tetragonal Nb5RhTa4 [P4/mmm, tetragonal]; GGA-PBEsol; C33 281.2 GPa; C44 48.03 GPa; polycrystalline Poisson's ratio ν (Hill average) 0.386; vL (polycrystal) 4.647 km s⁻¹; polycrystalline transverse sound velocity 2.000 km s⁻¹; elastic Debye temperature θD 260.8 K
tetragonal Cu2MoPt3 [P4/mmm, tetragonal]; GGA-PBEsol; C33 298.8 GPa; C44 131.7 GPa; polycrystalline Poisson's ratio ν (Hill average) 0.312; vL (polycrystal) 4.864 km s⁻¹; polycrystalline transverse sound velocity 2.542 km s⁻¹; elastic Debye temperature θD 353.1 K
tetragonal Al3Au4Sr2Zn [P-4m2, tetragonal]; GGA-PBEsol; C33 101.3 GPa; C44 22.26 GPa; polycrystalline Poisson's ratio ν (Hill average) 0.407
tetragonal LaPd4Sn2 [P4_2/mnm, tetragonal]; GGA-PBEsol; C33 191.1 GPa; C44 53.12 GPa; polycrystalline Poisson's ratio ν (Hill average) 0.363; vL (polycrystal) 4.240 km s⁻¹; polycrystalline transverse sound velocity 1.964 km s⁻¹; elastic Debye temperature θD 245.4 K
trigonal C2TiW [P31m, trigonal]; GGA-PBEsol; C33 488.5 GPa; C44 116.6 GPa; polycrystalline Poisson's ratio ν (Hill average) 0.352; vL (polycrystal) 6.161 km s⁻¹; polycrystalline transverse sound velocity 2.946 km s⁻¹; elastic Debye temperature θD 443.4 K
tetragonal CoIr8 [I4/mmm, tetragonal]; GGA-PBEsol; C33 616.4 GPa; C44 269.6 GPa; polycrystalline Poisson's ratio ν (Hill average) 0.246; vL (polycrystal) 5.619 km s⁻¹; polycrystalline transverse sound velocity 3.262 km s⁻¹; elastic Debye temperature θD 450.8 K
rhombohedral CrGaInO6Sc [R3, rhombohedral]; r²SCAN; C33 297.4 GPa; C44 91.45 GPa; maximum spin magnetic moment on a single atom 2.569 μ_B; mixing energy relative to ScIn2CrO6 and ScGa2CrO6 in the R3 structure 4.065 meV per atom; polycrystalline Poisson's ratio ν (Hill average) 0.310; vL (polycrystal) 7.512 km s⁻¹
rhombohedral C5NbZr4 [R-3m, rhombohedral]; GGA-PBEsol; C33 472.9 GPa; C44 196.7 GPa; polycrystalline Poisson's ratio ν (Hill average) 0.209